Calculated properties

## ZrMnGaC [P-6m2]
DFT (r2SCAN) results
net spin moment: 0.63 μ_B/atom

## gamma-Fe
AM05 results
net spin moment: 2.42 μ_B/atom
experiment: Fe (fcc, Fm-3m): saturation moment per atom = 2.5 μB (film, metastable fcc, epitaxial, high-spin, lattice constant 3.65 A)

## Rb2AgNiF6 [Fm-3m, #225]
DFT (LDA) results
net spin moment: 0.10 μ_B/atom

## Gd4SnPTe2 [P2/m]
DFT-PBEsol results
net spin moment: 3.49 μ_B/atom